Calculations on LuMg$_3$ in Pm$\bar{3}$m with DFT-PBEsol yield a cell volume per atom of 23.9 Å³ per atom.